DFT results

PET-OMAD-S (machine-learned potential) run on HfPd (Pmma, #51) (remark: doubtful: it relaxed to a cell whose proportions differ from the given one's by over 8%) finished: mean atomic volume = 18 Å³ per atom
DFT-r2SCAN run on MgAg2Al2 (C2/m, #12), under 4.5 GPa finished: wavenumber of the lowest-lying optical phonon at the Brillouin zone centre (negative if imaginary) = 69.35 cm⁻¹
HSE12s run on TaMoIr2 (I-4m2) (remark: without LO-TO splitting) finished: highest Γ-point phonon frequency = 206 cm⁻¹
DFT-r2SCAN run on Y4InAl2N7 (R3m) finished: formation energy = -1.3 eV/atom
DFT-r2SCAN run on Zn3SSeTe (Cm, #8), sheared by +1.12% between the [001] and [010] axes finished: wavenumber of the lowest-lying optical phonon at the Brillouin zone centre (negative if imaginary) = 63.26 cm⁻¹, average electronic part of the relative permittivity = 6.636, n_avg (long-wavelength limit, mean over directions) = 2.576
MACE-MPA-0 (machine-learned potential) run on Pb2TiZrO6 (P4mm, #99) finished: mean atomic volume = 14 Å³ per atom
DFT-PBEsol run on LiMg3Zn6Al2 (R3m) finished: mean density of states in a window of roughly ±0.4 eV centred on E_F = 0.289 states/eV per atom, Voigt–Reuss–Hill shear modulus = 28.67 GPa, E_VRH = 75.23 GPa, highest phonon frequency at q = 0 for the cell used in the calculation = 363.4 cm⁻¹, energy of mixing ΔE_mix (reference states: Mg2Zn3Al and Li2Zn3Al, both in space group R-3m) = -8.836 meV/atom, Poisson's ratio (Hill) = 0.312
rVV10 run on As4SeS3Br4 (Cm) finished: mean atomic volume = 26 Å³ per atom
DFT-r2SCAN run on Pt4GaSn (P4/mmm) (remark: doubtful) finished: mean density of states in a window of roughly ±0.2 eV centred on E_F = 0.337 states/eV per atom
MACE-MPA-0 (machine-learned potential) run on Zn2As2O7 (C2/c, #15) finished: formation energy = -1.5 eV/atom
PET-OMAD-S (machine-learned potential) run on ZrVCu2Ge4 (P4mm, #99) (remark: without LO-TO splitting) finished: highest Γ-point phonon frequency = 259 cm⁻¹
GAM run on CsCl-type PdIn finished: mean density of states in a window of roughly ±0.4 eV centred on E_F = 0.340 states/eV per atom
DFT-r2SCAN run on Mg2Cd2HgTe5 (Imm2) finished: wavenumber of the lowest-lying optical phonon at the Brillouin zone centre (negative if imaginary) = 23.06 cm⁻¹, average electronic part of the relative permittivity = 6.970, n_avg (long-wavelength limit, mean over directions) = 2.640
DFT-PBEsol run on In5P2AsNSb (Cm, #8) finished: mean density of states in a window of roughly ±0.4 eV centred on E_F = 0.085 states/eV per atom, energy of mixing ΔE_mix (reference states: In5P2As2Sb and In5P2N2Sb, both in space group Cm) = 15.57 meV/atom
LAK run on Hf3Ag (P4/mmm, #123) finished: mean density of states in a window of roughly ±0.2 eV centred on E_F = 0.800 states/eV per atom
DFT-PBEsol run on Sc3Sb2 (R-3m, #166) (remark: without LO-TO splitting) finished: highest Γ-point phonon frequency = 287 cm⁻¹
DFT-r2SCAN run on In2HfBr6 (C2/m, #12) finished: theoretical band gap E_g = 2.9 eV
DFT (LDA) run on Hf2VCN2 (Cm, #8) (remark: doubtful: it includes the strain energy of another functional's geometry) finished: formation energy = -1.2 eV/atom
DFT-PBEsol run on Rb2PoCl6 (Fm-3m, #225) finished: CBM effective mass = 0.56 m0
DFT-PBEsol run on Pb4MgS3Se2 (I4mm) finished: wavenumber of the lowest-lying optical phonon at the Brillouin zone centre (negative if imaginary) = 23.14 cm⁻¹
DFT (LDA) run on Lu2TeSeH2 (P-6m2), 2 + 2 superlattice finished: formation energy = -1.3 eV/atom
DFT-r2SCAN run on Cu3AsSe3S (R3m, #160) finished: crystal density = 5.387 g/cm^3, avg. NN distance r_NN = 2.317 Å, lattice parameter a = 7.776 Å, lattice constant c = 9.439 Å, avg. distance from S to its 4 NNs = 2.281 Å, avg. distance from Se to its 4 NNs = 2.408 Å
DFT (LDA) run on AlBN2 (Pmn21), +3% biaxial strain in the (100) plane, other dimensions held finished: theoretical band gap E_g = 3.9 eV
DFT-PBEsol run on In2SnBi2 (C2/m, #12) finished: mean atomic volume = 28 Å³ per atom